| Formula | Symmetry | Case | Functional | Remark | Result |
|---|---|---|---|---|---|
| Sr4PtZr3O12(010) surface | P-1 | O-terminated, with O and SrO beneath and, on the other side, O-terminated, with O and Sr2PtZrO2 beneath | r2SCAN | - | surface energy γ̄ (mean of top and bottom surfaces) 1.46 J/m²; occupied surface-state energy relative to the VBM 0.36 eV; depth of empty surface states below the conduction band minimum 0.91 eV; mean surface stress (fxx + fyy)/2 (tension positive) 0.8 N/m |
| SrY2O4 | Pnma | (100) surface, ending in half a plane of Sr over O, O, Y2O, O, O, Y2O, O, O, 2 Sr and O, from the bulk band edges | r2SCAN | - | VBM depth below vacuum 4.2 eV |
| Rb2AgAsS4(10-1) surface | P-1 | Ag-terminated, with Rb2S2 beneath, from the bulk band edges | r2SCAN+rVV10 | - | electron affinity χ 3.0 eV |
| BiO(IO3) | Pca2_1 | - | r2SCAN+rVV10 | - | E_f -0.9 eV per atom |
| BaSr3Ti4O12 | I4mm | V_Ti | r2SCAN with HSE06 band edges | further charges may be stable; By its imaginary polar vibration the perfect crystal would distort at 0 K, and these numbers are for the undistorted form | zero-phonon line (ZPL) for electron capture at q = +1 2.26 eV; relaxation energy for electron capture in charge state +1 1.13 eV; avg. phonon energy (e⁻ capture at q = +1) 95 meV; Huang–Rhys factor S (lower bound, electron capture, q = +1) 12.0; classical nonradiative multiphonon (NMP) barrier for electron capture in charge state +1 0.28 eV; PL peak position for radiative electron capture by the +1 charge state 1.13 eV |
| Ca2V2O7(010) surface | C2/m | Ca-terminated, with 2 O beneath | r2SCAN | - | computed surface band gap 3.50 eV |
| ZnAs2 | P43212 | Si on As's site, site 8b at 0.17 0.69 0.45 | r2SCAN with HSE06 band edges | - | zero-phonon line (ZPL) for electron capture at q = 0 1.30 eV; relaxation energy for electron capture in charge state 0 0.10 eV; avg. phonon energy (e⁻ capture at q = 0) 31 meV; Huang–Rhys factor S (lower bound, electron capture, q = 0) 3.4; classical nonradiative multiphonon (NMP) barrier for electron capture in charge state 0 3.43 eV; PL peak position for radiative electron capture by the 0 charge state 1.19 eV |
| Fe(SO4)F | C2/c | (001) surface, ending in half a plane of Fe over O, from the bulk band edges | HSE06 | - | electron affinity χ 6.7 eV |